## H at the Σ13(510)[001] symmetric tilt GB in bcc W, interstitial impurity, 3.91 impurity atoms per nm²
PBEsol + Landauer transport results
remark: the same calculation in r2SCAN missed its lab check on pure metals' clean boundaries; may not be converged
change in specific resistance relative to the clean grain boundary: -0.066 fΩ m²
resistance-area product: 0.688 fΩ m²
⟨R⟩, average electron reflection probability: 39.8 %
Landauer conductance per unit area: 0.5777 ×10¹⁵ S/m²